transition state 2 of the aqueous-phase GaF$_{2}$(H$_{2}$O)-OGa(OH)$_{2}$(H$_{2}$O) + HF reaction (Ga–O scission, cluster model of Ga$_{2}$O$_{3}$), 3 further explicit waters, etchant at 1 mol/L, a path on which the metal first binds the new group; at this point: Ga-O breaks | B3LYP-D4/C-PCM | gallium–oxygen separation along the bond to the leaving group 3.186 Å | abs(ν$_{imag}$) 60 1/cm
the reaction cyclo[CCHCH(O)CHCHCH]* + O* → cyclo[CCH(O)CHCCHCH]* + OH* on W(110) | rev-vdW-DF2 (remark: this method missed its lab check) | activation energy relative to the separately adsorbed reactants 2.02 eV